Calculations on C10H10Cl2CdN6O2 (No. 2) with r²SCAN+D3(BJ) yield a V/N of 10.6 Å3/atom.
With HSE06 hybrid DFT, we obtain for HfPdAu (I4mm) a V/N of 17.6 Å3/atom.